1. a-InGaZnO$_4$ obtained at a quenching rate of 270 K ps⁻¹, In atom (bonded to 5 O at 2.07 to 2.38 Å), defect-free, melt-quenched sample 1: r²SCAN with semicore states (remark: such values missed their lab check, which had only other elements; a learned potential made the glass) ¹¹⁵In NMR quadrupolar coupling parameter C_Q 234 MHz